Calculated properties

compound; functional; remark; work per unit area to separate the interface into two free surfaces [J/m^2]
hexagonal GaN(10-10) covered by trigonal PtSe2(0001), lattice match 3; r2SCAN+rVV10; this method failed a lab check: work of separation; 0.523